Simulation summary

With r²SCAN on r²SCAN+rVV10 geometries, we obtain for a surface N atom (bonded to H and Si, and to N of the adsorbate; level with the adsorbate-free surface's top heavy atom) beside reacted atomic N (turned into NH (with H from the slab, on N)) on Si₃N₄(0001) (β phase, NH₂: 6.0 nm⁻², NH: 6.0 nm⁻²) (coverage 0.67 per nm²) (remark: other products may be lower) a Bader charge on N in the ground state of -1.09 e, a QTAIM charge of N in the presence of the core hole, including the hole's charge of -1.07 e, a local spin magnetic moment on N in the ground state of 0.21 Bohr magnetons and a μ_spin(N) with the core hole of 0.10 Bohr magnetons.

With DFT-r2SCAN, we obtain for an N atom (bonded to 4 Ti at 2.02 to 2.17 Å and 1 Al at 2.06 Å; bonded to the added Al; 0.3 Å into the electrode from the electrode's outer plane) at Al on Ti's site (in the electrode's outer plane) in a stack of m-phase HfO₂(010) film between TiN(001) contacts with 7.5 added oxygen atoms per square nanometer (remark: one small model of the interface) a Bader charge on N in the ground state of -1.78 e.

With r²SCAN on r²SCAN+rVV10 geometries, we obtain for an N atom (in C4H13N2Si; bonded to 2 C and Si; one of 2 alike) of the adsorbed product of the step O-H* + SiH(NMe2)3 → O-SiH(NMe2)2* + HNMe2 on hydroxylated wurtzite ZnO(0001) (5.6 bridging OH/nm²) (coverage 0.92 per nm²) (remark: the slab has an unscreened polarization field; the product may have lower forms) a Bader charge on N in the ground state of -1.53 e, a QTAIM charge of N in the presence of the core hole, including the hole's charge of -1.32 e, a change in adsorbate Bader electron population from the ground state to the core-hole state (overestimates electron transfer) of 0.12 and a spread of the N 1s initial-state shifts across like atoms (highest minus lowest) of 0.13 eV.

Calculations on an extra N atom in amorphous TiN (in one cell, at the most stable site, with nearby atoms Ti 1.97, Ti 2.01, Ti 2.06, Ti 2.18, Ti 2.37 Å away) with DFT-r2SCAN (remark: a most stable site has a host atom moved to another place, and a lower one may have been missed; a learned potential made the glass) yield a Bader atomic charge q(N) of -1.77 e, an approximate V̄_N per atom of 6.7 Å^3 and a maximum host-atom displacement (N atom) of 2.01 angstrom.

With r²SCAN on r²SCAN+rVV10 geometries, we obtain for an N atom (bonded to 2 C and Si, and to Cu of the surface) of intact adsorbed SiMe3(NMe2) on bare Cu(100) surface (coverage 0.99 per nm²) (remark: the hole is probably overscreened in this small cell) a QTAIM charge of N in the presence of the core hole, including the hole's charge of -1.29 e and a change in adsorbate Bader electron population from the ground state to the core-hole state (overestimates electron transfer) of 0.36.

With DFT-r2SCAN, we obtain for a defect pair of substitutional Sc on the Al site and substitutional Sc on the Al site in w-aluminum nitride (charge 0, atom: N with 4 Al at 1.91 to 1.94 Å and 1 Sc at 2.88 Å, 2.9 Å from the defect) a ground-state Bader charge of N of -2.40 e and a N Bader charge variation ΔQ with respect to the perfect lattice of 0.00 e.

With DFT-r2SCAN, we obtain for an added N atom (bonded to 1 Al at 1.85 Å and 3 Mo at 1.97 to 2.04 Å; 1.0 Å outside the electrode's outer plane) at N on O's site (1.0 Å outside the electrode's outer plane) in a stack of amorphous Al₂O₃ capacitor with Mo(110) electrodes and 6.2 excess O atoms per nm² (remark: one small model of the interface; the stack has a lower, rebuilt form; includes a wider rearrangement of the stack; atoms move off their sites) a Bader charge on N in the ground state of -1.62 e.

Calculations on C on B's site next to a vacancy of B in h-BN in P63/mmc (at the measured lattice, charge -2) with DFT-r2SCAN yield an atoms-in-molecules (AIM) charge of one nitrogen atom 3.5 Å from the defect's center of -2.22 e, an atoms-in-molecules (AIM) charge of one nitrogen atom 3.6 Å from the defect's center of -2.20 e, a partial charge q from Bader analysis of one N atom 3.8 Å away from the defect center, the lower in signed value of 2 types there of -2.20 e, a q_Bader(N) for one atom 3.8 Å from the defect center (higher of 2 distinct values at this distance) of -1.87 e and an atoms-in-molecules (AIM) charge of one boron atom 4.2 Å from the defect's center of 2.21 e.

Calculations on an N atom (in a molecule with no bond to the surface; bonded to 3 H; accepting an H bond from O, donating an H bond to O) of intact adsorbed NH3 on α-cristobalite SiO2(101) with 2.4 OSiMe3 and 2.4 OH per nm² (coverage 0.61 per nm²) with r²SCAN on r²SCAN+rVV10 geometries (remark: one of several forms of this termination) yield a Bader charge on N in the ground state of -1.27 e, a QTAIM charge of N in the presence of the core hole, including the hole's charge of -1.30 e and a change in adsorbate Bader electron population from the ground state to the core-hole state (overestimates electron transfer) of 0.16.

With r²SCAN on r²SCAN+rVV10 geometries, we obtain for an N atom (in C4H13N2Si; bonded to 2 C and Si, and to Ge of the surface) of the adsorbed product of the step SiH(NMe2)3 → SiH(NMe2)2* + NMe2* on bare Ge(100), with buckled dimers (p(2×2)) (coverage 0.78 per nm²) (remark: the product may have lower forms) a Bader charge on N in the ground state of -1.45 e, a QTAIM charge of N in the presence of the core hole, including the hole's charge of -1.31 e and a change in adsorbate Bader electron population from the ground state to the core-hole state (overestimates electron transfer) of 0.41.

Calculations on an N atom (bonded to 2 C and Hf) of intact adsorbed Hf(NEtMe)4 on bare TiN(100) (coverage 0.56 per nm²) with r²SCAN on r²SCAN+rVV10 geometries (remark: the hole is probably overscreened in this small cell; a charge-transfer final state, so the main line may lie higher) yield a QTAIM charge of N in the presence of the core hole, including the hole's charge of -1.19 e and a change in adsorbate Bader electron population from the ground state to the core-hole state (overestimates electron transfer) of 0.62.

Calculations on an N atom (bonded to 5 Ta at 2.10 to 2.20 Å; 3.0 Å from the defect's centre; in the electrode's outer plane) at C on O's site (2.1 Å into the amorphous Al2O3 from the electrode's outer plane) in a stack of amorphous Al2O3 between TaN(001) electrodes with 4.8 more O per nm² with DFT-r2SCAN (remark: one small model of the interface; the stack has a lower, rebuilt form) yield a Bader charge on N in the ground state of -1.75 e.

With r²SCAN on r²SCAN+rVV10 geometries, we obtain for an N atom (bonded to 2 C and Hf; one of 2 alike) of intact adsorbed Hf(NMe2)4 on surface-hydroxylated m-HfO₂(001) (7.6 OH_br/nm²) (coverage 0.95 per nm²) (remark: at best metastable, as a reacted form is lower) a Bader charge on N in the ground state of -1.30 e, a QTAIM charge of N in the presence of the core hole, including the hole's charge of -1.20 e, a change in adsorbate Bader electron population from the ground state to the core-hole state (overestimates electron transfer) of 0.16 and a spread of the N 1s initial-state shifts across like atoms (highest minus lowest) of 0.09 eV.

With r²SCAN on r²SCAN+rVV10 geometries, we obtain for an N atom (in C10H24N3W; bonded to 2 C and W) of reacted W(NtBu)2(NMe2)2 (split into C10H24N3W (on Mo) and C2H6N (on Mo)) on bare Mo(110) surface (coverage 0.65 per nm²) (remark: other products may be lower) a Bader charge on N in the ground state of -1.25 e, a QTAIM charge of N in the presence of the core hole, including the hole's charge of -1.19 e and a change in adsorbate Bader electron population from the ground state to the core-hole state (overestimates electron transfer) of 0.76.

With r²SCAN on r²SCAN+rVV10 geometries, we obtain for a surface N atom (bonded to 2 H, and to C of the adsorbate; 0.4 Å above the adsorbate-free surface's top heavy atom) beside reacted CO (turned into CH2NO (with NH2 from the slab, on Si)) on amorphous Si2N2O with 1.7 NH2, 3.4 OH and 3.4 NH per nm² (coverage 0.85 per nm²) (remark: one small patch, and a learned potential made the glass; the surface is metastable, as it has a lower form; other products may be lower) a Bader charge on N in the ground state of -1.39 e and a QTAIM charge of N in the presence of the core hole, including the hole's charge of -1.28 e.

With DFT-r2SCAN, we obtain for Ge on Ga's site next to Li on Ga's site in wurtzite GaN in P63mc (charge -1, atom: N with 1 Ge at 1.82 Å, 2 Ga at 1.92 Å and 1 Li at 2.09 Å, 1.8 Å from the defect) a ground-state Bader charge of N of -1.64 e and a N Bader charge variation ΔQ with respect to the perfect lattice of -0.03 e.